Calculated properties

r²SCAN gives an O atom (bonded to 2 In, 1 Ga and 1 Zn; 2.71 Å from the defect) at an O vacancy holding one H (charge -1; as H on metal; the missing O was bonded to 1 In, 1 Ga and 1 Zn; nearest metals Zn at 2.0 Å, In at 2.1 Å, Ga at 2.2 Å, Ga at 2.6 Å and Ga at 2.9 Å) in amorphous InGaZnO4 (remark: such values missed their lab check; a learned potential made the glass; it may ionize in a larger cell; metals trap two of the electrons, and in HSE06 such forms are almost never as stable as charge +1) a ¹⁷O QCC (C_Q) of -1.77 MHz and a η (EFG) of 0.83.